Mg₄B₆O₁₃ in I4̄3m by hybrid DFT (HSE06) → formation enthalpy -2.69 eV/atom
Sn₆Ge₁₆IrSbO₄₈ in P1 by r²SCANh → net magnetic moment μ 0.00 μ_B/atom
Li₂Cr₂O₇ in P1̄ by r²SCAN+rVV10 → bulk modulus B 35 GPa
Ba₆RuO₈ in I4/mmm by DFT (r2SCAN) (remark: the magnetic order is undecided) → maximum on-site magnetic moment 1.10 μ_B, magnetization 0.08 T, modulus of the electron spin polarization P(EF) 92 %, E(lowest non-FM order) − E(FM) 0.0 meV per magnetic atom
Ag₂SnTe₂Se in Cmc2₁ by r²SCAN+rVV10 (remark: another defect is cheaper) → minimum swap energy ΔE_swap over pairs of unlike atoms 0.85 eV
LuMn₂₃Co₂₄ in I4/mmm by DFT (r2SCAN) → net magnetic moment μ 1.96 μ_B/atom
SnTe3 in P4/mmm, (201) surface by r²SCAN+rVV10 (remark: perhaps lowered by a distortion) → E_surf 0.34 J m⁻²
SrCdO₂ in R3̄m by hybrid DFT (HSE06) → formation enthalpy -1.78 eV/atom
Si₃N₄ in C2/m by DFT (r2SCAN) → bulk modulus B 155 GPa; vs expt.: Si3N4 (β, P63/m): bulk modulus 236 GPa
NaCaSbTe₃ in Imm2 by r²SCAN+rVV10 → net magnetic moment μ 0.00 μ_B/atom
SrIrAl in P4/nmm by hybrid DFT (HSE06) → theoretical Eg 0.00 eV
TlScO₃ in R3c by hybrid DFT (HSE06) → theoretical Eg 2.51 eV
Li₂CoRuSb₂ in P4̄m2 by DFT-PBEsol → calculated density 6.66 g/cm3, E_hull (compound itself excluded from the hull) 59 meV/atom, DOS(EF) 0.28 per eV per atom
CaSc₇In₈HTe₁₆ in Cm, without spin polarization by r²SCAN+rVV10 → V/N 30.1 A^3/atom
ordered Ba₀.₅Sr₀.₅Mg₂N₂ in P3̄m1 by r²SCAN+rVV10 → calculated density 4.23 g/cm3, E_hull (compound itself excluded from the hull) 36 meV/atom, cohesion energy 3.93 eV/atom
CsPd₄Ga₃ in P4/mmm by r²SCAN+rVV10 → elastic shear modulus 24 GPa, Young modulus 61 GPa